Simulation summary

Within DFT (PBE), Hf2ZrTiS8 (space group P-42m) (at 2.5 gigapascals) is found to have an atomic volume of 19.6 Å^3/atom. Within DFT (PBEsol), ordered Zr0.5Hf0.5Si (space group Pmmn) is found to have a formation energy of -0.59 eV per atom. Within GFN1-xTB (tight binding), Al12As9SbP2 (space group Pm) (+2.4% (010) biaxial strain) is found to have a strain energy Es of 9.509 meV/atom and an average in-plane stress (σxx + σyy)/2 (tensile > 0) of 2.849 GPa. Within DFT (PBE), PtPdGa2 (space group P4/mmm) is found to have a lowest zone-center optical phonon frequency (negative if imaginary) of 28.08 1/cm.